First-principles data

r2SCAN+rVV10 gives the reaction Ca-O + HF → Ca-F + H-O of one molecule with one Ca-O bond in amorphous CaMgSi2O6 (at one 2.36 Å bond picked as typical, with the attacked Ca bonded to 6 O, and the leaving O to 1 Si, 1 Mg and 1 Ca at angles of 104° and 129° to the bond, in the product) (remark: a learned potential made the glass; other bonds change too; the attacked bond doesn't fully break) a leaving-group distance d(Ca–O_lg) at the attacked Ca of 2.71 Å, a distance from the molecule-derived F to the attacked Ca site of 2.25 Å, a separation between the incoming molecule's F and the transferred H of 3.20 Å and an interatomic distance between the departing O and the migrating H of 1.01 Å.